Simulation summary

* indium gallium zinc oxide (P2/m), zinc vacancy defect paired with an interstitial hydrogen atom, Ga and Zn ordered in rows, charge 0, spin 1/2, about C1 symmetry, nucleus: O with 1 Ga at 1.89 Å and 1 Zn at 2.00 Å, with the most spin: HSE06 (remark: this charge is never the stable one) principal component of A(¹⁷O) with the smallest absolute value 81.1 MHz, intermediate-magnitude principal value of the ¹⁷O hyperfine tensor 82.5 MHz, ¹⁷O A-tensor eigenvalue of largest magnitude -305 MHz, core correction A_1c to the ¹⁷O Fermi-contact hyperfine coupling 110 MHz
* SiO2(101) (α-cristobalite, single SiOH: 4.9 nm⁻²), Si atom (in C4H12N2Si; bonded to 2 N, and to O of the surface) of the adsorbed product of the step O-SiH(NMe2)2* + H → O-Si(NMe2)2* + H2 (earlier: SiH(NMe2)3 binds at O-H and loses NMe2 as HNMe2), coverage 0.61 per nm²: r2SCAN+rVV10 (remark: the product may have lower forms) minimum Si–N bond length 1.71 Å, distance from Si to its farthest bonded N neighbor 1.77 Å, adsorbate–substrate bond distance d(Si–O) 1.63 Å, vertical offset Δz from the highest non-H atom of the pre-adsorption surface 1.6 Å